AM05 predicts that Mn4FePtCo4 (space group P4mm) has a magnetic moment per atom of 1.98 Bohr magnetons per atom.

PBEsol gives tetragonal FeCoPd6 (space group P4/mmm) (-2.25% equibiaxial strain in (001), other strain components zero) a magnetic moment per atom of 0.88 Bohr magnetons per atom.